monoclinic AgGaSeTe (space group Cm, monoclinic), [001] axis strained uniaxially by -0.8% by DFT-r2SCAN -> unit-cell parameter a 11.82 Å, unit-cell edge length b 3.958 Å, length of lattice vector c 4.177 Å, crystallographic density D_x 6.831 g/cm³, average distance from each atom to its closest neighbor 2.627 Å, min. Te–1NN distance 2.779 Å
orthorhombic FeCoPtNi (space group Pmmm, orthorhombic), [010] axis strained uniaxially by -0.5% by DFT-PBEsol -> unit-cell parameter a 3.591 Å, unit-cell edge length b 3.590 Å, length of lattice vector c 3.691 Å, crystallographic density D_x 12.86 g/cm³, average distance from each atom to its closest neighbor 2.539 Å, min. Pt–1NN distance 2.539 Å
monoclinic ordered Li₂Si₀.₅Ge₀.₅O₃ (space group Cm, monoclinic), [001] axis strained uniaxially by -2.4% by DFT-PBEsol -> unit-cell parameter a 5.465 Å, unit-cell edge length b 9.567 Å, length of lattice vector c 4.645 Å, crystallographic density D_x 3.070 g/cm³, average distance from each atom to its closest neighbor 1.757 Å, min. Si–1NN distance 1.608 Å
tetragonal BaTiO3 (space group P4mm) by DFT-PBEsol -> unit-cell parameter a 3.959 Å, length of lattice vector c 4.036 Å, crystallographic density D_x 6.120 g/cm³, average distance from each atom to its closest neighbor 2.089 Å, longest O–neighbour distance in the first coordination sphere 1.984 Å [experiment: a = 4, c = 4.03 Å (tetragonal perovskite (E2_1)), density 6.02 g/cm³ (300 K)]
TaNbFe4In2 (space group R-3m), +1.2% biaxial strain in the (0001) plane by DFT-PBE -> unit-cell parameter a 4.381 Å, length of lattice vector c 21.03 Å, crystallographic density D_x 10.36 g/cm³, average distance from each atom to its closest neighbor 2.625 Å, min. Ta–1NN distance 2.616 Å, longest Ta–neighbour distance in the first coordination sphere 2.678 Å
monoclinic TaPtS₄ (space group P2/m, monoclinic), P = 1 GPa by r2SCAN+D3(BJ) -> unit-cell parameter a 5.550 Å, unit-cell edge length b 3.498 Å, length of lattice vector c 5.981 Å, crystallographic density D_x 7.212 g/cm³, average distance from each atom to its closest neighbor 2.418 Å, min. Pt–1NN distance 2.414 Å
trigonal Ti₂TaCu₃ (space group P3m1, trigonal) by DFT (LDA) -> unit-cell parameter a 2.694 Å, length of lattice vector c 13.20 Å, crystallographic density D_x 9.354 g/cm³, average distance from each atom to its closest neighbor 2.614 Å
CoCuAl5 (space group Cm) by DFT-r2SCAN -> unit-cell parameter a 11.94 Å, unit-cell edge length b 2.696 Å, length of lattice vector c 6.337 Å, crystallographic density D_x 4.323 g/cm³, average distance from each atom to its closest neighbor 2.508 Å, lattice angle β of the conventional cell 104.3 °